amorphous oxide with a metal composition of In:Ga:Zn = 10:1:1, In atom (with a share of the trapped electrons; neighbours O at 2.07, 2.09 and 2.20 Å; nearest metal In at 2.86 Å; 1.93 Å from the defect) at an O vacancy (charge 0; the missing O was bonded to 4 In; nearest metals In at 1.5 Å, In at 1.9 Å, In at 2.4 Å, In at 2.6 Å and In at 3.7 Å) by LAK on r2SCAN geometries (remark: such values missed their lab check, which had only other elements; a learned potential made the glass; includes a lasting rearrangement of the glass) => quadrupole coupling constant C_Q of ¹¹⁵In 245 MHz, quadrupolar asymmetry 0.87
Zr substituting for one Si atom at a depth of 1.5 Å in Si-terminated IrSi(011), indices refer to a cell with b < a < c by rev-vdW-DF2 (remark: this method missed its lab check on pure metals; a whole plane shifted sideways, so it may depend on the slab's size) => substitution energy E_sub (Zr on the Si site, elemental solid reference states) 0.61 eV